{"formula": "InGaZnO4 in the amorphous state", "case": "Ga atom (bonded to 4 O; 3.57 Å from the defect) at interstitial H (charge +1; as a hydroxyl; nearest metals Ga at 2.4 Å, Ga at 2.6 Å, In at 2.7 Å, In at 2.8 Å and In at 2.8 Å)", "xc": "HSE06 on r2SCAN geometries", "remark": "such values missed their lab check; a learned potential made the glass", "quadrupole coupling C_Q of ⁷¹Ga [MHz]": -15.7}
{"formula": "Ga2O3 in the amorphous state", "case": "Ga atom (bonded to 4 O; to 5 O without the defect; 2.97 Å from the defect) at an O vacancy (charge +2; the missing O was bonded to 3 Ga; nearest metals Ga at 2.0 Å, Ga at 2.1 Å, Ga at 2.7 Å, Ga at 3.0 Å and Ga at 3.0 Å)", "xc": "r²SCAN", "remark": "such values missed their lab check; a learned potential made the glass", "quadrupole coupling C_Q of ⁷¹Ga [MHz]": 18.5, "field-gradient asymmetry η": 0.68}
{"formula": "amorphous In-Ga-Zn-O (In:Ga:Zn = 1:3:2)", "case": "Ga atom (bonded to 4 O; 3.67 Å from the defect) at an O vacancy (charge 0; the missing O was bonded to 3 Ga; nearest metals Ga at 1.4 Å, Ga at 1.6 Å, Ga at 3.3 Å, Zn at 3.3 Å and Zn at 3.3 Å)", "xc": "HSE06 on r2SCAN geometries", "remark": "such values missed their lab check; a learned potential made the glass; the sign means little, as η is near 1", "quadrupole coupling C_Q of ⁷¹Ga [MHz]": 8.0}